formula	symmetry	case	method	result
AgCrSeTe	R3m	-	PET-OMat-S (machine-learned potential)	lowest zone-center optical phonon frequency (negative if imaginary) 23.21 cm^-1
La2FeO2S2	C2/m	-	PET-OMat-S (machine-learned potential)	lowest zone-center optical phonon frequency (negative if imaginary) 87.63 cm^-1
Hf2TiC3	P-3m1	-	PET-MAD-S 1.6 (machine-learned potential)	lowest zone-center optical phonon frequency (negative if imaginary) 108.1 cm^-1
graphite (carbon)	P63/mmc	two-dimensional crystal, 3 layers	DFT (LDA)	lowest zone-center optical phonon frequency (negative if imaginary) 23.98 cm^-1
PbPd2As2	P4/nmm	-	PET-MAD-S 1.6 (machine-learned potential)	lowest zone-center optical phonon frequency (negative if imaginary) -41.07 cm^-1
ordered W0.25Mo0.75N	P-6m2	-	MACE-MPA-0 (machine-learned potential)	lowest zone-center optical phonon frequency (negative if imaginary) 102.9 cm^-1
MnNiTe2	R-3m	-	PET-OMat-S (machine-learned potential)	lowest zone-center optical phonon frequency (negative if imaginary) 72.46 cm^-1
YSc2In2N5	C2/m	-	SevenNet-l3i5+D3(BJ) (machine-learned potential)	lowest zone-center optical phonon frequency (negative if imaginary) 119.4 cm^-1
PtNi2CuAl6	P3m1	-	PET-OMat-S (machine-learned potential)	lowest zone-center optical phonon frequency (negative if imaginary) 82.77 cm^-1
Bi2SSeTe	R3m	-	PBE+D3(BJ)	lowest zone-center optical phonon frequency (negative if imaginary) 40.08 cm^-1
HfTiNbN3	I4mm	-	MACE-MPA-0 (machine-learned potential)	lowest zone-center optical phonon frequency (negative if imaginary) 92.45 cm^-1
ordered Mg0.5Zn0.5Se	P3m1	-	DFT-PBEsol	lowest zone-center optical phonon frequency (negative if imaginary) 50.47 cm^-1; ⟨ε∞⟩ 5.978; polarization-averaged long-wavelength refractive index 2.445